{"formula": "clean Si(111)-2x2, adatom model", "case": "neutral Bi atom on Si's site, lateral cell area of 1.54 nm²", "xc": "HSE06-D3(BJ)//r2SCAN+rVV10", "remark": "r2SCAN+rVV10 missed its lab check; the reference's carrier lies at the surface, so it depends on that one's depth", "ΔE_seg(6→adatom), negative = favourable [eV]": -2.04, "segregation energy L6 → L1 (under adatom), negative = favourable [eV]": -1.29, "energy change on moving the atom from the sixth atomic layer to a threefold top-layer site, negative if favourable [eV]": -1.76, "E_seg(6→2), negative = favourable [eV]": -0.73, "segregation energy from the 6th to the 3rd atomic layer, negative if favorable [eV]": -0.44}
{"formula": "ditantalum nitride (Ta₂N)", "sg": "P3̄m1", "case": "freestanding NW (wire axis ∥ [21̄1̄0], D = 0.81 nm), 12 atoms per unit cell, composition Ta₈N₄, T = 300 K, transport along the wire axis", "xc": "r2SCAN", "remark": "not checked against measurements; magnetic here, unlike the bulk, perhaps spuriously", "ballistic conductance [G₀]": 2.29, "G_ballistic/A [×10¹⁵ S/m²]": 0.340, "area-normalized ballistic conductance relative to bulk": 0.483, "CRTA conductivity divided by the bulk value at identical τ": 0.178, "ballistic conductance fraction max(G↑, G↓)/(G↑ + G↓) [%]": 50}